DFT results

Crystal  System  Method  Remark  Nuclear quadrupole coupling constant C_Q of ¹⁷O [MHz]
low-density amorphous structure of InGaZnO₄ at 5.53 grams per cubic centimetre  O atom (bonded to 2 In and 2 Zn; 2.53 Å from the defect) at an O vacancy (charge 0; the missing O was bonded to 2 In and 2 Zn; nearest metals In at 1.6 Å, In at 1.9 Å, Zn at 2.4 Å, Zn at 3.1 Å and Ga at 3.6 Å)  LAK on r2SCAN geometries  such values missed their lab check; a learned potential made the glass  -1.46